Computed values

P_C–H complex near the SiO<sub>2</sub>/4H-SiC(11-20) interface, 2.1 Å into the 4H-SiC from interface 1; TASK (remark: one site in one model; one charge is only metastable; the same calculation in HSE06 missed its lab check); transition level above valence band of 4H-SiC (0/-1) 3.84 eV; transition level above valence band of 4H-SiC (0/-2) 3.19 eV